Crystal	Case	Method	Remark	Electrostatic potential step (vacuum above minus below) [mV]
parallel bilayer of CdI2-type ZnBr2 on SnSe2 in AbC CaB stacking	site letters run upward, cations lowercase and anions uppercase, layers constrained to equal in-plane lattice constants	optB86b-vdW	not checked against measurements	64.6